Computed values

With DFT (r2SCAN), we obtain for a random solid solution of Zn<sub>0.75</sub>Cr<sub>0.25</sub>Pt<sub>3</sub> in #221 an average chromium–platinum nearest-neighbour (NN) separation of 2.75 angstrom and an average zinc–platinum nearest-neighbour (NN) separation of 2.76 angstrom. Calculations on a random solid solution of Cu<sub>2</sub>Cd<sub>0.917</sub>Mg<sub>0.083</sub>SiSe<sub>4</sub> in #31 with DFT (r2SCAN) yield an average cadmium–selenium nearest-neighbour (NN) separation of 2.67 angstrom and an average magnesium–selenium nearest-neighbour (NN) separation of 2.60 angstrom. With r²SCAN+rVV10, we obtain for a random solid solution of MgO<sub>0.062</sub>Te<sub>0.938</sub> in #186 an average magnesium–tellurium nearest-neighbour (NN) separation of 2.79 angstrom and an average magnesium–oxygen nearest-neighbour (NN) separation of 2.10 angstrom. Calculations on a random solid solution of Cu<sub>3</sub>As<sub>0.5</sub>Fe<sub>0.5</sub>S<sub>4</sub> in #121 with DFT (r2SCAN) yield an average arsenic–sulfur nearest-neighbour (NN) separation of 2.26 angstrom and an average iron–sulfur nearest-neighbour (NN) separation of 2.24 angstrom.